DFT results

## AgAsO3 (space group R-3, no. 148), (2-1-13) slab
DFT (r2SCAN) results
specific surface energy: 0.55 J m⁻²

## Rb8Li8Mg7TiO16 (space group P1, no. 1)
DFT (r2SCAN) results
net magnetization: 0.00 μ_B/atom

## TbVO4 (space group I41/amd, no. 141), (100) slab
the study of adsorption in HSE06 (starting from r²SCAN's structures) results
HSE06 adsorption energy of H2O: -0.75 eV
HSE06 adsorption energy of NH3: -0.86 eV
adsorption energy of H2O relative to that of NH3 at the HSE06 level: 0.11 eV

## TlHoTe2 (space group R-3m, no. 166), (10-17) slab
r²SCAN+rVV10 results
specific surface energy: 0.44 J m⁻²

## YMnSn2 (space group C2/m, no. 12)
DFT (r2SCAN) results
cell volume per atom: 24.8 Å³/atom

## ScAlO3 perovskite
DD-RSH-CAM results
calculated band gap: 8.24 eV

## InSi6Te8 (space group R-3)
r²SCAN+rVV10 results
net magnetization: 0.00 μ_B/atom

## Bi2SiO5 (space group Cmc21)
r²SCAN+D4 results
density: 7.93 g/cm3
formation energy ΔEcp relative to the most competing phases: 6 meV per atom

## YCu2O4 (space group C2/c)
DFT (r2SCAN) results
highest magnetic moment on any atom: 0.57 μ_B
magnetization: 0.00 T
energy advantage of parallel spin alignment over the best alternative arrangement: -4 meV per magnetic atom

## Zn2Fe(PO4)2 (space group P-3, no. 147)
a learned potential, harmonic, on a structure that the potential relaxed and DFT didn't results
frequency of the softest zone-centre optic mode with a machine-learning interatomic potential (negative when imaginary): 96 cm^-1
maximum phonon frequency at Γ from a machine-learned interatomic potential (no NAC): 1238 cm^-1
lowest phonon frequency at cell-doubling wavevectors from a machine-learning potential (negative if imaginary): 47 cm^-1
most negative phonon frequency (MLIP, 0 if no imaginary modes): 0 cm^-1
maximum phonon frequency (machine-learning potential): 1305 cm^-1
⟨ωph⟩ (ML potential): 470 cm^-1

## Ca3PtSb2 (space group Pnma, no. 62)
the study of doping limits (r²SCAN+rVV10, against HSE06's band edges) results
EC − EF at the n-type doping limit: -0.67 eV
p-type Fermi-level pinning energy above the valence-band maximum: -0.72 eV
lesser of the p-type doping limit above EV and the n-type doping limit below EC: -0.72 eV

## ZrGeO4 (space group I41/a), (001) surface
the study of adsorption in HSE06+D4 (starting from r²SCAN's structures) results
HSE06-D4 adsorption energy of CO: -0.72 eV

## Ta2NbAlB8 (space group P6/mmm, no. 191), (0001) slab
DFT (r2SCAN) results
specific surface energy: 1.14 J m⁻²

## Ca3IrO6 (space group R-3, no. 148)
DFT (r2SCAN) results
bulk elastic modulus: 115 GPa

## ReAs4 (space group P-1, no. 2)
DFT (r2SCAN) results
shear modulus: 81 GPa
tensile modulus: 199 GPa

## ordered Hg0.2Cd0.8S (space group R3m, no. 160)
hybrid DFT (HSE06) results
calculated band gap: 1.54 eV

## CuInSiS4 (space group I-4), neutral S vacancy, S-rich
hybrid DFT (HSE06) results
E_f: 2.31 eV

## Fe5Ga3 (space group Fmm2, no. 42)
DFT (r2SCAN) results
net magnetization: 1.62 μ_B/atom

## Ca2GaSbO6 (space group P21/c, no. 14), (11-1) slab
DFT (r2SCAN) results
specific surface energy: 1.46 J m⁻²

## CuRhTe4 (space group P21/c, no. 14), (20-1) slab
DFT (r2SCAN) results
specific surface energy: 0.45 J m⁻²

## Fe5Al6 (space group Immm, no. 71)
DFT (r2SCAN) results
Fermi velocity (RMS average): 2.54 10⁵ m/s
plasma frequency along the a axis: 2.85 eV
plasma frequency along the b axis: 1.62 eV
Drude plasma frequency for E ∥ c: 1.94 eV

## Fe8Co2Ge (space group C2/m)
DFT (r2SCAN) results
elongation ratio of the Wulff shape: 1.08
particle flatness (Wulff model): 1.02
weighted surface energy of the Wulff shape: 2.215 J m⁻²
formation energy ΔEf for a 5 nm crystallite: 0.137 eV/atom
sphericity Ψ of the equilibrium particle shape: 0.95

## Cu4ZrTe4 (space group I-42m, no. 121), (101) slab
r²SCAN+rVV10 results
IP: 4.87 eV

## Mn5Ir (space group Cmmm)
DFT (r2SCAN) results
cell volume per atom: 14.1 Å³/atom